tetragonal Eu1 Se2 (I4/mcm) | RPBE | volume: 27.5 Å^3/atom
rutile-type MnF₂ | SCAN | longitudinal acoustic velocity (v_L): 6.00 km s⁻¹ | v_T: 2.77 km s⁻¹ | Debye characteristic temperature: 384 K [expt.: longitudinal speed of sound 5.71 km/s (rutile, polycrystal), transverse speed of sound 2.841 km/s (rutile, 300 K, Hill average of single-crystal constants, pulse ultrasonic), Debye temperature 367 K (rutile, from elastic constants)]